Calculated properties

Task: estimate the r2SCAN+rVV10 result for polar orthorhombic (Pca21) Hf0.75Zr0.25O2 with Ge on 3.12% of the cation sites (stress-free, one quasi-random Hf23Zr8GeO64 cell).
Answer: mean static dielectric constant at fixed strain 22.3, ε11^S (static, a = long axis) 19.2, constant-strain static dielectric constant, b-axis component 24.3 and clamped static relative permittivity along the polar axis c 23.3

Task: estimate the DFT (LDA) result for TiO2 (anatase, 16 f.u.) with Ti partially replaced by 1 Ga and 1 V (lowest arrangement found, stress-free, space group P1, the ideal anatase cell's axes a ≤ b, single domain at 0 K and fixed strain) (remark: the same calculation in r2SCAN+rVV10 missed its lab check; the cell is polar, so this may be a frozen ferroelectric's response).
Answer: mean zero-frequency dielectric permittivity ε(0) 43.8, εs along a 55.5, b-axis static dielectric constant 44.7 and static permittivity εc 31.2

Task: estimate the DFT-PBEsol result for a (111) superlattice of perovskite BaTiO3 and CaTiO3 (1 and 1 cation planes in turn, stress-free, space group R3, pseudocubic axes a ≤ b ≤ c, single domain at 0 K and fixed strain) (remark: the same calculation in r2SCAN+rVV10 missed its lab check; the cell is polar, so this may be a frozen ferroelectric's response).
Answer: mean zero-frequency dielectric permittivity ε(0) 53.7, out-of-plane static dielectric constant 59.8, εs along a 53.7, b-axis static dielectric constant 53.7 and static permittivity εc 53.7

Task: estimate the DFT-HSE06 result for Hf0.75Zr0.25O2 (polar orthorhombic Pca2₁) doped with Ga on 12.5% of the cation sublattice and charge-balanced by vacancies on 3.12% of O sites (stress-free, one quasi-random Hf21Zr7Ga4O62 cell) (remark: the polar phase is strongly distorted).
Answer: mean static dielectric constant at fixed strain 23.1, ε11^S (static, a = long axis) 19.0, constant-strain static dielectric constant, b-axis component 24.0 and clamped static relative permittivity along the polar axis c 26.2

Q: What does DFT-r2SCAN give for tetragonal (P42/nmc) Hf0.5Zr0.5O2 with Al on 6.25% of the cation sites and Cl on 3.12% of the anion sites (stress-free, one quasi-random Hf15Zr15Al2O62Cl2 cell) (remark: the same calculation in r2SCAN+rVV10 missed its lab check; the tetragonal cell is distorted, and is tetragonal only on average; the cell is held, and may deform if free)?
A: The mean static dielectric constant at fixed strain is 59.3, the lowest principal low-frequency permittivity at constant strain, electronic plus ionic is 18.1, the intermediate principal clamped static permittivity ε^S is 60.1 and the maximum principal value of the clamped static dielectric tensor (constant strain) is 99.8.

Q: What does DFT (LDA) give for tetragonal P42/nmc ZrO2 with Ge and Sn substituting 6.25% and 6.25% of the cations, respectively (stress-free, one quasi-random Zr28Ge2Sn2O64 cell) (remark: the same calculation in r2SCAN+rVV10 missed its lab check; the cell is held, and may deform if free; functionals disagree widely)?
A: The mean static dielectric constant at fixed strain is 34.9, the lowest principal low-frequency permittivity at constant strain, electronic plus ionic is 21.0, the intermediate principal clamped static permittivity ε^S is 41.3 and the maximum principal value of the clamped static dielectric tensor (constant strain) is 42.5.

Task: estimate the r2SCAN+rVV10 with PBEsol's Born charges and ε∞ result for an anatase TiO2/ZrO2 (001) superlattice (5 and 1 cation planes in turn, stress-free, space group C2, the ideal anatase cell's axes a ≤ b, single domain at 0 K and fixed strain) (remark: this method missed its lab check; functionals disagree on whether it's polar; the cell is polar, so this may be a frozen ferroelectric's response).
Answer: mean zero-frequency dielectric permittivity ε(0) 59.6, out-of-plane static dielectric constant 25.0, εs along a 76.8, b-axis static dielectric constant 76.8 and static permittivity εc 25.0

Q: What does DFT-HSE06 give for polar orthorhombic (Pca21) HfO2 with Mg on 3.12% of the cation sites and Mo on 3.12% of the cation sites (stress-free, one quasi-random Hf30MgMoO64 cell)?
A: The mean static dielectric constant at fixed strain is 22.6, the ε11^S (static, a = long axis) is 19.3, the constant-strain static dielectric constant, b-axis component is 24.0 and the clamped static relative permittivity along the polar axis c is 24.5.